PBEsol on HSE06 geometries run on HfSiO4 layer on the (001) surface of silicon, mean line of the regular O atoms inside the amorphous HfSiO4 in a stack (remark: one small model of the interface) finished: 1σ site-to-site variation in initial-state ΔBE(O 1s) = 0.43 eV